DFT results

When Ce incorporated on the Al sublattice in wurtzite AlN [#186] (zero net charge, N↑ − N↓ = 1) is calculated with r²SCAN, the on-site force constant of Ce (softest direction) is 21.0 eV/Å², the on-site force constant of Ce (intermediate direction) is 21.5 eV/Å² and the on-site force constant of Ce (stiffest direction) is 21.5 eV/Å².